{"compound": "clean rutile TiO2(110)", "system": "C atom (in C3H9Si; bonded to 3 H and Si; C-Si 1.86 Å; one of 2 alike) of reacted SiMe3Cl (split into C3H9Si (on O) and Cl (on Ti)), coverage 0.87 per nm²", "method": "HSE06 ΔSCF on r2SCAN+rVV10 geometries", "remark": "not checked against measurements; other products may be lower", "C 1s binding energy minus that of C bonded to 3 H and one Si in Si(CH3)3Cl gas [eV]": -0.99}
{"compound": "clean NiAl(110)", "system": "C atom (bonded to 3 H and N; C-N 1.45 Å; one of 2 alike) of intact adsorbed Ti(NMe2)4, coverage 1.08 per nm²", "method": "PBEsol ΔSCF on r2SCAN+rVV10 geometries", "remark": "not checked against measurements; the hole is probably overscreened in this small cell; a charge-transfer final state, so the main line may lie higher", "core-level C 1s binding-energy shift (relative to C bonded to 3 H and N in gaseous Ti(NMe2)4, a mean over 8 such atoms, after adding the adsorbate-free surface's work function) [eV]": 0.39}
{"compound": "(101) surface of α-cristobalite SiO2 bearing 2.4 trimethylsiloxy and 2.4 OH groups per square nanometer", "system": "C atom (in a molecule with no bond to the surface; bonded to 3 H and N; one of 4 alike) of intact adsorbed W(NtBu)2(NMe2)2, coverage 0.61 per nm²", "method": "HSE06 ΔSCF on r2SCAN+rVV10 geometries", "remark": "not checked against measurements; one of several forms of this termination", "C 1s binding energy shift with respect to C bonded to 3 H and N in gas-phase BTBMW [eV]": -0.91}
{"compound": "SiO2 layer on the 4H-SiC(1-100) surface", "system": "C atom (bonded to 4 Si at 1.84 to 1.93 Å; 2.1 Å from the defect's centre; 2.9 Å into the 4H-SiC from the interface) at interstitial H (charge -1; 1.7 Å into the 4H-SiC from the interface) in a stack", "method": "HSE06 ΔSCF", "remark": "atoms' shifts narrowly missed their lab check; one small model of the interface", "C 1s core-level shift (CLS) referenced to the same atom in the defect-free cell [eV]": -0.65}
{"compound": "clean GaAs(110)", "system": "C atom (bonded to 3 H and C; one of 2 alike) of intact adsorbed iPrOH, coverage 0.74 per nm²", "method": "PBEsol ΔSCF on r2SCAN+rVV10 geometries", "remark": "not checked against measurements", "C 1s BE shift relative to C bonded to 3 H and C in isolated gas-phase IPA, 2-atom average [eV]": -0.50}
{"compound": "bare Mo(110)", "system": "C atom (bonded to H and 2 C, and to Mo of the surface; C-C 1.49 Å, C-surface Mo 2.09 Å; one of 2 alike) of intact adsorbed Mo(C6H6)2, coverage 0.89 per nm²", "method": "r2SCAN ΔSCF on r2SCAN+rVV10 geometries", "remark": "not checked against measurements; partly dissociated, with a bond stretched by over 18%", "core-level C 1s binding-energy shift (relative to C bonded to H, 2 C and Mo in gaseous Mo(C6H6)2, after adding the adsorbate-free surface's work function) [eV]": -1.51, "initial-state part of the C 1s shift (relative to C bonded to H, 2 C and Mo in gaseous Mo(C6H6)2, after adding the adsorbate-free surface's work function) [eV]": 0.97, "final-state (screening) part of the C 1s shift (relative to C bonded to H, 2 C and Mo in gaseous Mo(C6H6)2, after adding the adsorbate-free surface's work function) [eV]": -2.48}
{"compound": "bare zinc-blende ZnS(110)", "system": "C atom (bonded to 2 O and C) of intact adsorbed acetic acid, coverage 0.82 per nm²", "method": "PBEsol ΔSCF on r2SCAN+rVV10 geometries", "remark": "not checked against measurements; less sure, as electrons probably drifted into a level that the hole pulls down", "C 1s binding energy minus that of C bonded to 2 O and C in gaseous AcOH [eV]": -0.88}
{"compound": "In2O3(111) (bixbyite, hydroxylated, bridging OH: 3.4 nm⁻²)", "system": "C atom (in C5HF6O2; bonded to 3 F and C; C-F 1.33 to 1.37 Å, C-C 1.54 Å) of reacted hexafluoroacetylacetone (enol) (split into C5HF6O2 (on In) and H (on O)), coverage 0.56 per nm²", "method": "PBEsol ΔSCF on r2SCAN+rVV10 geometries", "remark": "not checked against measurements; other products may be lower; less sure, as electrons probably drifted into a level that the hole pulls down", "C 1s core-level shift (CLS) referenced to C in gas-phase hfacH bound to 3 F and C with bond lengths to heavy atoms of 1.32, 1.34, 1.35 and 1.54 Å [eV]": -1.82}
{"compound": "bare m-HfO2(-111) surface", "system": "C atom (in C4H10Ga; bonded to 3 H and C; 2.3 Å above the adsorbate-free surface's top heavy atom) of the adsorbed product of the step GaEt3 → GaEt2* + Et*, coverage 0.76 per nm²", "method": "HSE06 ΔSCF on r2SCAN+rVV10 geometries", "remark": "not checked against measurements; the product may have lower forms", "carbon 1s core-electron binding energy shift (ΔCEBE) relative to the C site bonded to 3 H and one C in gaseous Ga(C2H5)3 [eV]": -0.31}
{"compound": "fluorinated bixbyite Y2O3(111), with 3.1 bridging F per nm²", "system": "C atom (in C5H7O2; bonded to O and 2 C; one of 2 alike) of reacted acetylacetone (enol) (split into C5H7O2 (on Y) and H (on O)), coverage 0.52 per nm²", "method": "r2SCAN ΔSCF on r2SCAN+rVV10 geometries", "remark": "not checked against measurements; other products may be lower; less sure, as electrons probably drifted into a level that the hole pulls down", "core-level C 1s binding-energy shift relative to C bonded to O and 2 C in gaseous Hacac, C-O 1.25 Å, C-C 1.43 to 1.50 Å [eV]": -1.03, "final-state (screening) part of the C 1s shift (relative to C bonded to O and 2 C in gaseous Hacac, C-O 1.25 Å, C-C 1.43 to 1.50 Å) [eV]": -1.23}
{"compound": "bare TiN(100)", "system": "C atom (in C4H10N; bonded to N and 3 C) of the adsorbed product of the step SiH2(NHtBu)2 → SiH2(NHtBu)* + NHtBu*, coverage 0.86 per nm²", "method": "PBEsol ΔSCF on r2SCAN+rVV10 geometries", "remark": "not checked against measurements; the program warned about the relaxation's electronic state; the product may have lower forms; the hole is probably overscreened in this small cell", "core-level C 1s binding-energy shift (relative to C bonded to N and 3 C in gaseous SiH2(NHtBu)2, after adding the adsorbate-free surface's work function) [eV]": -1.67}
{"compound": "uncovered (111) face of platinum", "system": "C atom (in CH3; bonded to 3 H, and to Pt of the surface) of the adsorbed product of the step SiMe3* → SiMe2* + Me* (earlier: SiMe3(NMe2) dissociates at its bond to NMe2), coverage 0.94 per nm²", "method": "PBEsol ΔSCF on r2SCAN+rVV10 geometries", "remark": "not checked against measurements; the program warned about the relaxation's electronic state; the product may have lower forms", "core-level C 1s binding-energy shift (relative to C bonded to 3 H and Si in gaseous SiMe3(NMe2), after adding the adsorbate-free surface's work function) [eV]": -0.71}